[r2SCAN] tetragonal Zr4N5 (space group I4/m, #87), +1.6% biaxial strain in the (001) plane: cell volume per atom = 13 Å^3/atom
[r2SCAN+D3(BJ)] trigonal Hf3S4Te2 (space group P3m1, #156): electronic DOS in a window of about ±0.2 eV centered on the Fermi energy = 0.189 states/eV per atom
[HISS] tetragonal GdCu2O4 (space group I41/a, #88): electronic DOS in a window of about ±0.4 eV centered on the Fermi energy = 0.117 states/eV per atom, spin polarisation near the Fermi level = 100 %, highest spin magnetic moment among all atomic sites = 6.965 μ_B
[PBEsol] triclinic MgCd2Zn2O5 (space group P1, #1) (remark: doubtful: it relaxed to a cell whose proportions differ from the given one's by over 8%): polycrystalline transverse sound velocity = 2.266 km/s, elastic Debye temperature θ_D = 320.9 K
[PBEsol] HfSi2O6 (space group C222), at 10 GPa: cell volume per atom = 15 Å^3/atom
[G0W0+BSE] monoclinic Hf2ZrGeO8 (space group C2/m, #12): refractive index at λ = 589 nm from the Bethe–Salpeter equation = 2.059
[MS-B86bl] Pt2Al3 (space group P63/mmc), at 6 GPa: electronic DOS in a window of about ±0.2 eV centered on the Fermi energy = 0.394 states/eV per atom
[MACE-MPA-0 (machine-learned potential)] BaIrGeO6 (space group P312): K_0 = 86 GPa